1. carbon-depositing step CCHC(C)CHCCHC* → CHCCHC(C)CHC* + C* on the (10$\bar{1}$1) face of ruthenium: r²SCAN+rVV10//rev-vdW-DF2 (remark: not checked against measurements) reaction energy (each species adsorbed separately) -0.34 eV
2. 8-formula-unit anatase TiO$_{2}$ supercell with 1 Zr substituted for Ti, (001) film at +2% biaxial strain, space group P2, the ideal anatase cell's axes a ≤ b: r²SCAN+rVV10 (remark: not checked against measurements) lattice constant a 3.877 Å, lattice constant b 3.877 Å, lattice constant c 9.446 Å, volume per formula unit 35.50 Å³, largest deviation of a cell angle from 90° 0.2 degrees
3. YPdGa (Pnma), relaxed using the r2SCAN functional, b the shortest axis and c the longest: r2SCAN mean Fermi velocity 4.66 ×10⁵ m/s
4. Ge dangling bond (backed by two Ge and one O) with P in place of the Ge near the interface of Al2O3 on Ge(001), 0.8 Å into the germanium from its upper (001) interface with Al$_{2}$O$_{3}$ (interface 1): HSE06 (remark: one site in one model) net spin moment (charge state -1) 1 μB, length of the P atom's shortest bond, to Ge (charge state -1) 2.329 Å, intrinsic atomic orbital (IAO) charge of the P atom (charge state -1) -0.03 e, largest Hirshfeld spin of one atom, on P (charge state -1) 0.60 μB
5. the reaction Zr(N(CH3)2)2* → Zr(N(CH3)2)* + N(CH3)2* on Si-terminated ZrSi2(021) (axes c < a < b): rev-vdW-DF2 Zr-N distance in the transition state (breaking bond) 3.39 Å, magnitude of the transition state's imaginary frequency (rigid slab) 118 cm-1, net Bader charge on the adsorbate in the transition state 0.19 e, zero-point correction to the forward barrier 0.00 eV
6. beta-Si$_{3}$N$_{4}$ (P6$_{3}$/m), missing N atom complexed with substitutional C on the Si site, lowest formation energy configuration for each q: HSE06 (remark: not checked against measurements) change in formation energy at a hydrostatic volume change of -1.5% (charge +1, Fermi level at the valence band top) -258 meV, change in formation energy at a hydrostatic volume change of +1.5% (charge +1, Fermi level at the valence band top) 234 meV, change in formation energy at -2% biaxial strain in the (001) plane (charge +1, Fermi level at the valence band top) -395 meV, change in formation energy at +2% biaxial strain in the (001) plane (charge +1, Fermi level at the valence band top) 201 meV, change in formation energy at -1% strain under uniaxial stress along [100] in the most favourable orientation (charge +1, Fermi level at the valence band top) -184 meV, change in formation energy at +1% strain under uniaxial stress along [100] in the most favourable orientation (charge +1, Fermi level at the valence band top) -51 meV
7. H$_{3}$O⁺-mediated Si–O bond hydrolysis in Si(CH$_{3}$)$_{2}$(OH)–OSi(OH)$_{3}$ (low-k SiCOH cluster model) in aqueous solution, with 3 extra explicit water molecules and 1 M etchant, via an associative route: ωB97M-V/C-PCM//B3LYP-D4 (remark: this method missed its lab check; the change with temperature is unreliable; probably too high, as the hydronium must stay beside the bond) log10 of the Eyring rate per bond in s⁻¹ (80 °C, 1 mol/L of etchant) -2.6, log10 of the Eyring rate per bond in s⁻¹ (160 °C, 1 mol/L of etchant) -1.6
8. amorphous indium-gallium oxide (1:1 In:Ga), O atom (bonded to 3 Ga at 1.87 to 1.94 Å), melt-quench model no. 4, without defects: r²SCAN with semicore states (remark: such values missed their lab check; a learned potential made the glass) quadrupole coupling C_Q of ¹⁷O 5.88 MHz
9. clean α-quartz SiO$_{2}$(0001) with its dangling bonds closed by Si-O-Si linkages, reaction H2S → SH* + H* (dissociative adsorption), A$_{cell}$ = 1.44 nm²: HSE06-D3(BJ)//r²SCAN+rVV10 (remark: r2SCAN+rVV10 missed its lab check on barriers; may be largely strain; the products lie above the transition state; the saddle covers only part of the step; the saddle may be that of another motion) activation barrier (from the adsorbed state) 2.26 eV, transition-state energy (relative to the separated reactants) 2.03 eV
10. elementary step CH$_{3}$CH$_{2}$C* → CH$_{3}$CHC* + H* over the silicon-terminated (021) facet of C49-phase TiSi$_{2}$ (axis convention a < c < b): r²SCAN+rVV10//rev-vdW-DF2 (remark: the same calculation in rev-vdW-DF2 missed its lab check) activation barrier from the adsorbed reactant 1.18 eV
11. gas-phase ion-pair formation e⁻ + ZnMe(StBu) → ZnMe⁺ + StBu⁻ + e⁻: ωB97M-V//ωB97X-D3(BJ) (remark: not checked against measurements) thermochemical threshold energy at 0 K 8.71 eV
12. AlN(10$\bar{1}$0), outermost Al atoms each bonded to one NH$_{2}$, outermost N atoms each bonded to one H, reaction N-AlCl2* + H → N-AlCl* + HCl (ligand's removal by a hydrogen atom; following N-H* + AlCl3 → N-AlCl2* + HCl; the grafted Al is bonded to one N and two NH2 of the surface), in-plane supercell area 0.93 nm²: transition-state theory on r²SCAN+rVV10 (remark: not checked against measurements; the products lie above the transition state) log10 of the rate of crossing the barrier in s⁻¹ (from the gas at 1 Torr, per free site, 100 °C) -5.5, log10 of the rate of crossing the barrier in s⁻¹ (from the gas at 1 Torr, per free site, 200 °C) -3.2, log10 of the rate of crossing the barrier in s⁻¹ (from the gas at 1 Torr, per free site, 300 °C) -1.7, log10 of the rate of crossing the barrier in s⁻¹ (from the gas at 1 Torr, per free site, 400 °C) -0.7, log10 of the rate constant of crossing the barrier in s⁻¹ (from the adsorbed state, 100 °C) 0.1
13. ionizing electron–WF$_{4}$(OH) collision in the gas phase that yields the WF$_{4}$ cation, a neutral OH fragment and 2 free electrons: B2GP-PLYP-D3(BJ)//ωB97X-D3(BJ) (remark: not checked against measurements) thermochemical threshold energy at 0 K 12.97 eV
14. bimolecular gas-phase insertion step SiHCl + SiH(CH$_{3}$)$_{3}$ → CH$_{3}$Si(CH$_{3}$)$_{2}$SiH$_{2}$Cl: ωB97X-D3(BJ) activation entropy at 298 K and 1 bar (from separated reactants, singlet path) -161.3 J/(mol K), zero-point contribution to the activation enthalpy (from separated reactants, singlet path) 5.2 kJ/mol
15. N vacancy near the Si$_{3}$N$_{4}$/GaN interface, polar faces of GaN, depth 4.0 Å in a-Si$_{3}$N$_{4}$ from interface 2 with the N face (000$\bar{1}$) of GaN, site with 3 Si neighbours, E$_{F}$ = E$_{V}$(GaN), referenced to isolated N$_{2}$ molecules: HSE06 (remark: one site in one model; not converged with the cell's size; not checked against measurements) formation energy (charge +3) -4.45 eV
16. InGaZnO$_{4}$ in the amorphous phase, O atom (bonded to 3 In and 1 Ga; 3.58 Å from the defect) at an O vacancy holding one H (charge -1; as H on metal; the missing O was bonded to 3 In and 1 Ga; nearest metals In at 2.1 Å, In at 2.3 Å, Ga at 2.4 Å, In at 2.6 Å and Ga at 3.7 Å): r2SCAN (remark: such values missed their lab check; a learned potential made the glass; metals trap two of the electrons, and in HSE06 such forms are almost never as stable as charge +1) quadrupole coupling C_Q of ¹⁷O -1.98 MHz, field-gradient asymmetry η 0.65
17. ZrCu4Ag (F-43m), r2SCAN structure: r2SCAN ballistic conductance per area (across the (001) plane) 0.615 ×10¹⁵ S/m², ballistic conductance per area (across the (110) plane) 0.655 ×10¹⁵ S/m², ballistic conductance per area (across the (111) plane) 0.640 ×10¹⁵ S/m²
18. gaseous IrOI⁺, doublet, cation of: iodooxoiridium: ωB97X-D3(BJ) (remark: a ground state's spin is unsure) harmonic wavenumber (mode 1 of 3 in ascending order) 113 cm-1, harmonic wavenumber (mode 2 of 3 in ascending order) 262 cm-1, harmonic wavenumber (mode 3 of 3 in ascending order) 1016 cm-1
19. aqueous [Ni(C4H4NO2)(H2O)5]⁺, octahedral, triplet, ligand bound by 1 amide N; ligand, in any protonation state: succinimidate: ωB97M-V/SMD//B3LYP-D4 with no outer waters HOMO energy -10.117 eV, LUMO energy (may be a diffuse state) 0.525 eV, continuum solvation energy -324.7 kJ/mol, dipole moment (about the center of mass) 10.72 D
20. CH$_{3}$F(ads) on IrSi(011) (b < a < c setting) with outermost Si layer: detailed balance with unit sticking on r²SCAN+rVV10//rev-vdW-DF2 (remark: the same calculation in rev-vdW-DF2 missed its lab check on binding energies) log10 of the desorption rate constant in s⁻¹ (200 °C) 10.4, log10 of the desorption rate constant in s⁻¹ (300 °C) 11.0, log10 of the desorption rate constant in s⁻¹ (400 °C) 11.4
21. TaB (Cmcm): TASK (remark: not checked against measurements) Fermi surface area summed over both spins 20.8 Å⁻², mean Fermi velocity 8.28 ×10⁵ m/s, density of states at the Fermi level 0.186 states/(eV atom)
22. O vacancy near the interface of amorphous Al$_{2}$O$_{3}$ on bixbyite In$_{2}$O$_{3}$(001), at a depth of 5.2 Å in amorphous Al$_{2}$O$_{3}$ from interface 1, 3-fold coordinated by Al: r2SCAN (remark: one site in one model; shallow levels aren't counted; a nearby site is lower; a lower state of another sort isn't counted; a lower structure may be missing) stable charge across the gap of bixbyite In2O3 2 e
23. reaction MoO(PhEt)* → Mo(PhEt)* + O* on Mo(111), PhEt: ethylbenzene: optB88-vdW//rev-vdW-DF2 (remark: the same calculation in rev-vdW-DF2 missed its lab check) activation barrier from the adsorbed reactant 0.76 eV
24. diamond cubic Si (Fd$\bar{3}$m), substitutional Cu, net spin moment: 1 μB for charge 0, 0 μB for charge -1: r2SCAN (remark: the spin is unsure; such values missed their lab check) relaxation energy (charge 0, from the geometry of charge -1) 0.05 eV, Huang Rhys factor (charge 0, from the geometry of charge -1) 3.2, effective phonon energy (charge 0, along the 0/-1 configuration coordinate) 16 meV, relaxation energy (charge -1, from the geometry of charge 0) 0.09 eV, Huang Rhys factor (charge -1, from the geometry of charge 0) 4.7, effective phonon energy (charge -1, along the 0/-1 configuration coordinate) 18 meV
25. Ni(CO) adsorbed on Ni(111): rev-vdW-DF2 (remark: this method missed its lab check) formation energy (against Ni(s), CH4(g), H2O(g) and H2(g)) 1.95 eV
26. W(110)/amorphous Al$_{2}$O$_{3}$/W(110) stack, O atom (bonded to 1 Al at 1.82 Å and 3 W at 2.19 to 2.28 Å; 1.5 Å outside the electrode's outer plane) in a stack: PBEsol ΔSCF on r²SCAN geometries (remark: atoms' shifts narrowly missed their lab check; one small model of the interface; the stack has a lower, rebuilt form; the oxide's binding energies are probably too high) core-level O 1s binding energy (from the Fermi level, calibrated to one measured line) 531.59 eV
27. monoclinic HfO$_{2}$, substitutional La on the Hf site, charge +1, spin 1, about C1 symmetry, nucleus: La with 7 O at 2.31 to 2.42 Å, part of the defect, 2.34 Å from the atom with the most spin: DD-PBE0 on HSE06 geometries (remark: a lower, rearranged state exists) net spin on the atom (in its Voronoi cell) 0.039 electrons
28. Σ57 STGB with boundary plane (558) and tilt axis [1$\bar{1}$0] in bcc tantalum: PBEsol (remark: the same calculation in r2SCAN missed its lab check; may depend on the cell's size) grain boundary energy 1.081 J/m²
29. interstitial F in amorphous In-Zn oxide (In:Zn = 1:2), Fermi level at the conduction band minimum, against ½F2: HSE06 (remark: a learned potential made the glass; not checked against measurements) standard deviation over sites of the formation energy (charge -1) 0.23 eV
30. AlH$_{2}$(acac) adsorbed on the Ir(111) surface, acac: acetylacetonate: detailed balance with unit sticking on r²SCAN+rVV10//rev-vdW-DF2 (remark: the same calculation in rev-vdW-DF2 missed its lab check on binding energies; a bond is so stretched that an adsorbate may be little more than its pieces) log10 of the desorption rate constant in s⁻¹ (200 °C) -28.7, log10 of the desorption rate constant in s⁻¹ (300 °C) -20.7, log10 of the desorption rate constant in s⁻¹ (400 °C) -15.0
31. Ge–Ge bond-breaking reaction of F⁻ with GeH(SiH$_{3}$)$_{2}$-GeH$_{3}$, a cluster model for SiGe, in water, direct reaction in 1 M etchant without forming an adduct, 3 extra explicit solvent waters: r²SCAN-D4/SMD//B3LYP-D4 (remark: this method missed its lab check) Gibbs energy of the reactant complex relative to the separated reactants (25 °C) 35.5 kJ/mol, Gibbs energy of the first transition state relative to the separated reactants (Ge-F forms, Ge-O forms and Ge-Ge breaks, 25 °C) 155.1 kJ/mol, Gibbs energy of the intermediate relative to the separated reactants (with the bond broken and a new group on the center, 25 °C) 147.3 kJ/mol, Gibbs energy of the second transition state relative to the separated reactants (H transfer, 25 °C) 154.2 kJ/mol, Gibbs energy of the product complex relative to the separated reactants (25 °C) 79.8 kJ/mol
32. a-Al$_{2}$O$_{3}$ with a surface OH coverage of 7.2 per nm², reaction TiCl4 → TiCl3* + Cl*, 1.11 nm² supercell, gas pressure 10 Pa: transition-state theory on ωB97M-V//r²SCAN+rVV10 (remark: r2SCAN+rVV10 missed its lab check on sticking probabilities; an unconfirmed saddle; one patch of a glass that a learned potential made; other bonds change too; the product can fall back, so it assumes a further step that takes 1 s; the saddle may be that of another motion; the slab has a lower form; with estimated vibrations) log10 of the net rate per site in s⁻¹, ignoring competing reactions (150 °C) -3.5, log10 of the net rate per site in s⁻¹, ignoring competing reactions (250 °C) -2.9, log10 of the net rate per site in s⁻¹, ignoring competing reactions (350 °C) -3.3, log10 of the net rate per site in s⁻¹, ignoring competing reactions (450 °C) -4.7